PBEsol gives the (110) surface of Mo [Im-3m] (19.8 Å film) a DOS near EF (about ±0.2 eV) of 0.751 states/eV per atom.